Y2HfGa2, (100) film, about 14 Å thick (on the ordered crystal's own axes), with In for the outermost Ga by r2SCAN meta-GGA => vacuum work function 3.6 eV
(110) W3Cr surface in #225, d_slab = 6.5 Å by SCAN+rVV10 => vacuum work function 5.0 eV